Simulation summary

thermal ALD of copper on Cu(111) from Cu(acac)(P(CH₃)₃) then (CH₃)₂NNH₂, doses: 10 Pa for 2 s then 100 Pa for 10 s, with 5 s purges, acac: acetylacetonate | a mean-field microkinetic model on rev-vdW-DF2 (worse than guessing on published processes) (remark: this model missed its lab check; the model has no sink for the precursor's carbon, so any that stays limits growth; saturation is unsure, as dense layers rebuild the surface; no growth of Cu, with solid C favoured; that may be false, as this functional puts deposition too far uphill; a gap in growth may be false, as a full layer can jam in the model) | net Cu GPC at 300 °C: 0.040 atoms/nm²